Calculated properties

formula & symmetry & system & method & surface energy [J/m²] \\
\hline
Ba$_3$Ag$_4$Cd$_4$ & Immm & (114) facet & r²SCAN & 0.51 \\
MgIrO$_4$ & P2$_1$/c & (11$\bar{1}$) facet & r²SCAN & 1.01 \\
YAgS$_2$ & R3m & (10$\bar{1}$4) facet & r²SCAN & 0.41 \\
Lu$_{12}$Sb$_3$PO$_{28}$ & C2/m & (30$\bar{1}$) facet & r²SCAN & 1.06 \\
ordered Mg$_{0.2}$Zn$_{0.8}$Se & I$\bar{4}$ & (210) facet & r²SCAN & 0.44 \\
BaV2O6 & C222 & (131) surface & r2SCAN+rVV10 & 0.71 \\
Heusler LuCu$_2$In & Fm$\bar{3}$m & (110) facet & r²SCAN & 1.40 \\
Ta3Nb13 & Amm2 & (111) surface & r²SCAN & 2.29 \\
Y$_6$C$_2$N & C2/m & (20$\bar{1}$) facet & LDA & 0.91 \\
C54 titanium disilicide & - & (131) facet & r²SCAN & 1.82 \\
Ag2InGaO4 & C2/m & (010) surface & r²SCAN & 0.95 \\
Er$_3$Cu$_3$Sb$_4$ & I$\bar{4}$3d & (411) facet & r²SCAN & 1.09 \\